Simulation summary

Within PET-OMAD-S (machine-learned potential), PbGeCSi (P3m1) (-1.2% biaxial strain in the (0001) plane) is found to have a V/N of 19.3 Å^3/atom.
Within HSE, monoclinic Sn6SSe2Te3 (C2, No. 5) (at the lattice parameters of Pb6SSe2Te3) is found to have a calculated direct band gap of 0.445 eV.